DFT results

CdSn5Te2S4 (space group C2/m, monoclinic) / GW (G₀W₀@r²SCAN) / theoretical VBM–CBM gap: 0.3 eV
Ti4WCo3 (space group P4/mmm, tetragonal), (110) surface, 8.5 Å thick film / HSE06 / density of states N(E) averaged over approximately EF ± 0.2 eV: 0.530 states/eV per atom
CdAs4 (space group P21/c, monoclinic) / HSE06 (remark: doubtful) / theoretical VBM–CBM gap: 0.3 eV
ordered Ge0.4Si0.6 (space group C2/c, monoclinic), (100) surface, hydrogen-terminated film, 8.7 Å thick / r2SCAN / CBM depth below vacuum: 3.3 eV